Computed values

crystal & space group & case & theory & result \\
\hline
Hf$_{4}$CuSi$_{4}$ & C2/m & - & r2SCAN & formation energy per atom -0.79 eV atom⁻¹ \\
Ta$_{2}$NbC$_{2}$ & C2/c & fluorine in an interstitial position ($\mathrm{F_{i}}$) & r2SCAN & binding energy (BE) of one additional F atom 1.59 eV; effective volume of one added fluorine atom 6.4 Å^3; change in total magnetization of the cell upon insertion of one F atom 0.00 Bohr magnetons \\
Hf$_{2}$Zr$_{2}$O & P4/mmm & (100) surface plane & RPBE & RPBE-calculated hydrogen adsorption energy ΔE_H* -0.73 eV \\
orthorhombic MgGeN2 & Pna21 & - & r2SCAN+rVV10 & mean atomic volume 11.7 Å3/atom \\
inverse trirutile Cr2WO6 & P42/mnm & (001) surface & the study of adsorption in HSE06+D4 (starting from r2SCAN's structures) & H$_{2}$O adsorption energy (HSE06+D4) -1.47 eV; NH$_{3}$ adsorption energy (HSE06+D4) -1.53 eV; HSE06-D4 relative adsorption energy ΔΔE_ads(H$_{2}$O − NH$_{3}$) 0.06 eV \\
Hf$_{2}$SiAsTe$_{2}$ & P$\bar{4}$m2 & - & r2SCAN+rVV10 & bulk modulus K 51 GPa \\
ZrTi4N6 & Cmcm & temperature: 1600 & PET-MAD & difference between the highest and lowest coefficients of linear thermal expansion along the lattice axes over 300–1600 K, from molecular dynamics with a universal machine-learning interatomic potential 1.6 10⁻⁶/K \\
Ca$_{2}$NiCoN$_{2}$ & P4$_{2}$/mnm & - & r2SCAN & formation energy per atom -0.73 eV atom⁻¹ \\
CaMg$_{8}$ & I4/mmm & - & r2SCAN & formation energy per atom 0.00 eV atom⁻¹ \\
B33 ZrNi & Cmcm & (010) surface, no spin & r2SCAN+rVV10 & vacuum work function 3.72 eV \\
CaPt$_{3}$Si$_{2}$ & C2/m & (100) surface plane & r2SCAN & vacuum work function 3.77 eV \\
YTiNi & P4/nmm & - & derived from r2SCAN, and from the RPA on the lowest face (on RPBE's orbitals, with r2SCAN's relaxation) & shear modulus–atomic spacing product normalised to the RPA surface energy γ$_{RPA}$ 7.37 \\
Hf$_{2}$ZrN$_{4}$ & Cmcm & - & HSE06 & computed band-gap energy 0.71 eV \\
Sr$_{2}$AuP & P2$_{1}$/m & - & r2SCAN+rVV10 & density 6.10 g/cm^3; cohesive energy E$_{c}$ 3.87 eV atom⁻¹ \\
Ag$_{4}$Zn$_{7}$BeIn$_{4}$Te$_{16}$ & I$\bar{4}$ & - & HSEsol & net magnetization 0.00 μ_B/atom \\
Th$_{3}$Sn$_{2}$N$_{2}$ & C2/m & neutral nitrogen vacancy ($\mathrm{V_{N}}$), N-rich & r2SCAN & E$_{f}$ 4.09 eV \\
ScNbSb & I4/mmm & - & r2SCAN & bulk modulus K 111 GPa \\
YWC$_{2}$ & Pnma & (001) surface plane & PBEsol & surface energy per unit area 2.06 J/m^2 \\
LaIr$_{2}$B$_{2}$C & I4/mmm & - & PBEsol & bulk modulus K 233 GPa \\
VWSe2S2 & P-6m2 & - & r2SCAN & mean atomic volume 20.2 Å3/atom \\
ordered ZnGa$_{1.875}$Al$_{0.125}$GeN$_{4}$ & I$\bar{4}$ & - & r2SCANh & net magnetization 0.00 μ_B/atom \\
GeSiTe$_{3}$ & P$\bar{3}$1m & neutral tellurium vacancy ($\mathrm{V_{Te}}$) & r2SCAN & M$_{tot}$(with vacancy) − M$_{tot}$(pristine) 0.00 Bohr magnetons \\
Pt$_{3}$SnBi$_{5}$ & P2/m & (001) surface plane & r2SCAN & surface energy per unit area 0.62 J/m^2 \\
Y8MnSc7O24 & P-1 & (021) surface & r2SCAN & surface energy per unit area 1.35 J/m^2 \\